Calculated properties

formula  system  functional  remark  result
Nb(CH3)3Cl2 + BH3 → NbH(CH3)2Cl2 + BH2CH3 (gas-phase ligand exchange)  -  r²SCAN-D4//ωB97X-D3(BJ)  not checked against measurements; part of the path wasn't followed, so the barrier may be higher  activation enthalpy ΔH‡ at 298 K relative to separated reactants (singlet pathway) 17.9 kJ mol⁻¹
gas-phase protolysis Ru(CH3)Cp(CO)2 + CH3OH → Ru(CH3O)Cp(CO)2 + CH4  -  PBE0-D3(BJ)//ωB97X-D3(BJ)  the same calculation in ωB97M-V missed its lab check on activation energies  ΔHTS (298 K, singlet, step 2 of 2, vs. separated reactants) 66.7 kJ mol⁻¹
TiBr4 + Ga(CH3)3 → Ti(CH3)Br3 + Ga(CH3)2Br (gas-phase ligand exchange)  -  PW6B95-D3(BJ)//ωB97X-D3(BJ)  not checked against measurements  ΔHTS (298 K, singlet, step 1 of 2, vs. separated reactants) -11.1 kJ mol⁻¹
the gas-phase oxidative addition MoI4 + Si2H6 → Mo(SiH3)2I4  -  PW6B95-D3(BJ)//ωB97X-D3(BJ) (ωB97X-V for some structures)  the same calculation in ωB97M-V missed its lab check on activation energies; DFT didn't confirm the whole path; spin-contaminated  ΔHTS (298 K, singlet, step 1 of 2, vs. separated reactants) 6.0 kJ mol⁻¹
insertion channel of the gas-phase GeH2 + NbF5 reaction leading to Nb(GeH2F)F4  -  r²SCAN-D4//ωB97X-D3(BJ)  the same calculation in ωB97M-V missed its lab check on activation energies  ΔHTS (298 K, singlet, step 2 of 2, vs. separated reactants) -79.5 kJ mol⁻¹
RuCl4 + Al(C2H5)3 → Ru(C2H5)Cl3 + Al(C2H5)2Cl (gas-phase ligand exchange)  -  r²SCAN-D4//ωB97X-D3(BJ) (ωB97X-V for some structures)  not checked against measurements; a ground state's spin is unsure; part of the path wasn't followed, so the barrier may be higher  activation enthalpy ΔH‡ at 298 K relative to separated reactants (singlet pathway) -38.3 kJ mol⁻¹
the gas-phase silylation Rh(hfac)(CO)2 + SiH2Cl2 → Rh(SiHCl2)(CO)2 + Hhfac  Hhfac: hexafluoroacetylacetone (enol), hfac: hexafluoroacetylacetonate  PW6B95-D3(BJ)//ωB97X-D3(BJ)  not checked against measurements  ΔHTS (298 K, singlet, step 2 of 2, vs. separated reactants) 96.8 kJ mol⁻¹
gas-phase ligand exchange SiCl(CH3)3 + SiCl(CH3)3 → SiCl2(CH3)2 + Si(CH3)4  -  PW6B95-D3(BJ)//ωB97X-D3(BJ)  not checked against measurements; one step's saddle wasn't found in DFT  ΔHTS (298 K, singlet, step 1 of 2, vs. separated reactants) 222.2 kJ mol⁻¹
the gas-phase ligand exchange Hf(N(CH3)2)3Cp + BH3 → HfH(N(CH3)2)2Cp + BH2N(CH3)2  -  PW6B95-D3(BJ)//ωB97X-D3(BJ)  not checked against measurements  ΔHTS (298 K, singlet, step 2 of 2, vs. separated reactants) -130.1 kJ mol⁻¹
PtF6 + SiH2Cl2 → PtClF5 + SiH2ClF (gas-phase ligand exchange)  -  r²SCAN-D4//ωB97X-D3(BJ)  not checked against measurements; a lower saddle may exist; strong spin-orbit coupling is left out  enthalpy of the transition state at 298 K relative to the separated reactants for step 1 of 2 on the triplet pathway -10.0 kJ mol⁻¹
the gas-phase protolysis Ir(hfac)(CO)2 + N2H4 → Ir(NH2NH)(CO)2 + Hhfac  Hhfac: hexafluoroacetylacetone (enol), hfac: hexafluoroacetylacetonate  r²SCAN-D4//ωB97X-D3(BJ)  the same calculation in ωB97M-V missed its lab check on activation energies  ΔHTS (298 K, singlet, step 1 of 2, vs. separated reactants) 40.1 kJ mol⁻¹
insertion channel of the gas-phase GeH2 + WF6 reaction leading to W(GeH2F)F5  -  PW6B95-D3(BJ)//ωB97X-D3(BJ)  the same calculation in ωB97M-V missed its lab check on activation energies  ΔHTS (298 K, singlet, step 1 of 2, vs. separated reactants) 10.7 kJ mol⁻¹
gas-phase reaction Ru(C2H5)Cp(CO)2 + Si(O)(OSiH3)2 → Ru(OSi(OSiH3)2(CH2CH3))Cp(CO)2  second reactant: a molecular model of a silanone, which is an Si=O; surface modeled: silica  ωB97M-V//ωB97X-D3(BJ)  not checked against measurements  ΔHTS (298 K, singlet, step 1 of 2, vs. separated reactants) -10.8 kJ mol⁻¹
ReF6 + BH3 → ReHF5 + BH2F (gas-phase ligand exchange)  -  ωB97M-V//ωB97X-D3(BJ)  not checked against measurements; strong spin-orbit coupling is left out  transition-state enthalpy at 298 K relative to the separated reactants, doublet path, step 2 of 2 -39.1 kJ mol⁻¹
gas-phase silylation Cu(dmap)2 + SiHCl3 → Cu(SiCl3)(dmap) + Hdmap  Hdmap: 1-dimethylamino-2-propanol, dmap: 1-dimethylamino-2-propoxide  PBE0-D3(BJ)//ωB97X-D3(BJ)  not checked against measurements  transition-state enthalpy at 298 K relative to the separated reactants, doublet path, step 1 of 2 3.8 kJ mol⁻¹
gas-phase protolysis MoCp2Cl2 + HI → MoCpCl2I + CpH  -  ωB97M-V//ωB97X-D3(BJ)  this method missed its lab check on activation energies  enthalpy of the transition state at 298 K relative to the separated reactants for step 1 of 2 on the triplet pathway 145.1 kJ mol⁻¹